r2SCAN meta-GGA gives VRuAs [P6̄2m] a net moment of 0.00 μB/atom.

r2SCAN meta-GGA gives ordered FeGe₀.₂Si₀.₈ [P3̄m1] a net moment of 0.00 μB/atom.

r2SCAN+rVV10 predicts that Sc₂VTe₅ [C2/m] (remark: the magnetic order is undecided) has a net moment of 0.21 μB/atom.

r2SCAN meta-GGA predicts that CrGe₂ [Pnma] has a net moment of 0.00 μB/atom.

r2SCAN+rVV10 gives SrIr₂O₅ [P4₂/mnm] (remark: the magnetic order is undecided) a net moment of 0.20 μB/atom.

r2SCAN+rVV10 predicts that KPdSb₂ [R3m] has a net moment of 0.00 μB/atom.

r2SCAN meta-GGA gives La₂ScN₃ [P3] a net moment of 0.00 μB/atom.

r2SCAN meta-GGA gives KCaGd₃Y₂O₅Cl₆ [P31m] (remark: the magnetic order is undecided) a net moment of 0.39 μB/atom.